First-principles data

We ran optB88-vdW on rev-vdW-DF2 geometries on an ordered monolayer of the carboxylic acid C13H26O2 (R-COOH → RCOO* + ½ H2, R = dodecyl) on clean Pt(111) (areal density 5 nm⁻², 1-molecule supercell) (remark: this kind of calculation missed its lab check; such changes were mostly too negative; noisy by about 0.05 eV) and found that its change in work function on coating is -2.14 eV. When extra In atom at an interstitial site near the amorphous HfO2/amorphous InGaZn4O7 interface (6.8 Å into the amorphous InGaZn4O7 from interface 1, bonded to 5 O at charge +3, Fermi level at the VBM of amorphous InGaZn4O7, against tetragonal In) is calculated with r2SCAN (remark: one site in one model; includes a wider rearrangement of the stack; the defect moves or rebonds away from this site; not converged with the cell's size; not checked against measurements), the formation energy (charge +3) is -4.70 eV. When Ta at an interstitial site (Ta_{i}) in wurtzite GaN (P63mc) (spin-polarized, total moment 0 μB at charge state +5 and 1 μB at charge state +4) is calculated with HSE06 (remark: the same atoms are lower as another defect; an unsure charge correction), the transition level above valence band (+5/+4) is 0.68 eV and the transition level below conduction band (+5/+4) is 2.53 eV. When Br at an interstitial site (Br_{i}) in sphalerite (ZnS) (in the lowest-energy configuration along its migration path) is calculated with HSE06 (remark: not checked against measurements), the lowest principal value of the elastic dipole (positive if it expands the crystal) (charge +1, Fermi level at the valence band top) is 12.1 eV, the middle principal value of the elastic dipole (positive if it expands the crystal) (charge +1, Fermi level at the valence band top) is 14.8 eV and the highest principal value of the elastic dipole (positive if it expands the crystal) (charge +1, Fermi level at the valence band top) is 22.3 eV.